Crystal	Space group	System	Method	Remark	Result
4H-SiC	-	point defect In(C), 4H, C(h) site, charge state +2, 3 unpaired electrons, free-carrier scattering neglected, directionally averaged	PBEsol (partly with r²SCAN force constants) + T-matrix and Boltzmann transport	the same calculation in r2SCAN missed its lab check on dopants that give free carriers; the defect's scattering is probably a little low; leaves out scattering by the defect's spin or reorientation; from a small supercell, whose images affect the defect strongly	threshold defect concentration (lowering the lattice thermal conductivity at 300 K by 10%) 2.6e+18 cm⁻³; threshold defect concentration (lowering the lattice thermal conductivity at 300 K by 50%) 3.8e+19 cm⁻³
hexagonal GaN	-	point defect Liᵢ, q = +1, w/o free-carrier scattering, directional avg.	r²SCAN + T-matrix and Boltzmann transport	this method missed its lab check on dopants that give free carriers; the defect's scattering is probably a little low	threshold defect concentration (lowering the lattice thermal conductivity at 300 K by 10%) 1.5e+19 cm⁻³; threshold defect concentration (lowering the lattice thermal conductivity at 300 K by 50%) 3.3e+20 cm⁻³
zinc-blende GeSi	F-43m	P on Ge's site, ordered model, charge +1, no free-carrier scattering	r²SCAN + T-matrix and Boltzmann transport	this method missed its lab check on dopants that give free carriers; the real, disordered material conducts heat much less well	threshold defect concentration (lowering the lattice thermal conductivity at 300 K by 10%) 2.1e+19 cm⁻³; threshold defect concentration (lowering the lattice thermal conductivity at 300 K by 50%) 3.3e+20 cm⁻³
zinc-blende GaAs	-	point defect Se(As), q = +1, without phonon-carrier scattering	HSE06 (partly with r²SCAN force constants) + T-matrix and Boltzmann transport	the same calculation in r2SCAN missed its lab check on dopants that give free carriers; the defect's scattering is probably a little low	threshold defect concentration (lowering the lattice thermal conductivity at 300 K by 10%) 9.1e+19 cm⁻³
C	Fd3̄m, #227	point defect Mg(C), q = +1, 3 unpaired spins, without phonon-carrier scattering	PBEsol (partly with r²SCAN force constants) + T-matrix and Boltzmann transport	the same calculation in r2SCAN missed its lab check on dopants that give free carriers; leaves out scattering by the defect's spin or reorientation; from a small supercell, whose images affect the defect strongly	threshold defect concentration (lowering the lattice thermal conductivity at 300 K by 10%) 1.6e+18 cm⁻³; threshold defect concentration (lowering the lattice thermal conductivity at 300 K by 50%) 2.5e+19 cm⁻³
α-Al₂O₃	-	point defect W(Al), q = +3, w/o free-carrier scattering, directional avg.	r²SCAN + T-matrix and Boltzmann transport	this method missed its lab check on dopants that give free carriers; the defect's scattering is probably a little low	threshold defect concentration (lowering the lattice thermal conductivity at 300 K by 10%) 1e+19 cm⁻³; threshold defect concentration (lowering the lattice thermal conductivity at 300 K by 50%) 1.7e+20 cm⁻³
c-Si	-	Si vacancy, q = +2, without phonon-carrier scattering	r²SCAN + T-matrix and Boltzmann transport	this method missed its lab check on dopants that give free carriers; the change in the bonds probably reaches beyond the atoms calculated; a lower structure may have been missed; this charge state may not be the stable one; rough, as an atom is too loosely held to be harmonic; sensitive to a small gap between the defect's levels	threshold defect concentration (lowering the lattice thermal conductivity at 300 K by 10%) 1.5e+18 cm⁻³; threshold defect concentration (lowering the lattice thermal conductivity at 300 K by 50%) 3.1e+19 cm⁻³
wurtzite AlN	-	point defect Hf(Al), q = +1, w/o free-carrier scattering, directional avg.	r²SCAN + T-matrix and Boltzmann transport	this method missed its lab check on dopants that give free carriers; the defect's scattering is probably a little low	threshold defect concentration (lowering the lattice thermal conductivity at 300 K by 10%) 1.4e+18 cm⁻³; threshold defect concentration (lowering the lattice thermal conductivity at 300 K by 50%) 3.6e+19 cm⁻³
monoclinic HfO₂	P2₁/c, #14	O vacancy, three-coordinate O site, charge state q = 0, isotropic average	HSE06 (partly with r²SCAN force constants) + T-matrix and Boltzmann transport	the same calculation in r2SCAN missed its lab check; the host's anharmonic force constants fit less well than usual; a lower structure may have been missed; this charge state may not be the stable one	threshold defect concentration (lowering the lattice thermal conductivity at 300 K by 10%) 8.2e+19 cm⁻³
zinc-blende BN	-	point defect Al(B), electrically neutral	HSE06 (partly with r²SCAN force constants) + T-matrix and Boltzmann transport	the same calculation in r2SCAN missed its lab check	threshold defect concentration (lowering the lattice thermal conductivity at 300 K by 10%) 5.7e+18 cm⁻³; threshold defect concentration (lowering the lattice thermal conductivity at 300 K by 50%) 1.2e+20 cm⁻³
cubic In₂O₃	-	point defect As(In), indium site of S₆ point symmetry, charge q = +2, scattering from mobile carriers omitted	PBEsol (partly with r²SCAN force constants) + T-matrix and Boltzmann transport	the same calculation in r2SCAN missed its lab check on dopants that give free carriers; the defect's scattering is probably a little low	threshold defect concentration (lowering the lattice thermal conductivity at 300 K by 10%) 1.3e+20 cm⁻³
ZnInGaO₄	R3m, #160	point defect La(Ga), ordered supercell, charge state 0, isotropic average	PBEsol (partly with r²SCAN force constants) + T-matrix and Boltzmann transport	the same calculation in r2SCAN missed its lab check; the real, disordered material conducts heat much less well	threshold defect concentration (lowering the lattice thermal conductivity at 300 K by 10%) 2.1e+19 cm⁻³; threshold defect concentration (lowering the lattice thermal conductivity at 300 K by 50%) 6.5e+20 cm⁻³